First-principles data

| Formula | Case | Theory | Remark | EB(Ru 3d5/2) (EF = 0, calibrated to one experimental line) [eV] | ΔBE(Ru 3d5/2) vs. the substrate peak [eV] | Ru 3d5/2 initial-state shift vs. the substrate line [eV] | Final-state term of ΔEB(Ru 3d5/2) relative to the substrate peak [eV] |
|---|---|---|---|---|---|---|---|
| Ru(0001), with a quarter layer of O in hcp hollows (2×2) | surface Ru atom (bonded to 9 Ru, and to Cl and W of the adsorbate; 1.1 Å below the adsorbate-free surface's top heavy atom) beside reacted WCl6 (split into Cl4W (on O and Ru) and 2 × Cl (on Ru)), coverage 0.99 per nm² | r2SCAN ΔSCF on r2SCAN+rVV10 geometries | its lab check passed, but had no case like this; other products may be lower | 279.73 | -0.27 | -0.23 | -0.04 |